Simulation summary

| Formula | Method | Remark | E<sub>m</sub> of the F–vacancy complex on Rh sites, ∥ [310] [eV] | E<sub>m</sub> of the F–vacancy complex on Rh sites, ∥ [-130] [eV] | Diffusion barrier of interstitial F along [310] [eV] | Diffusion barrier of interstitial F along [-130] [eV] |
|---|---|---|---|---|---|---|
| grain-boundary diffusion of F in the fcc Rh Σ5 (001) twist boundary | PBEsol | the same calculation in r2SCAN missed its lab check | 1.16 | 1.18 | 0.82 | 0.82 |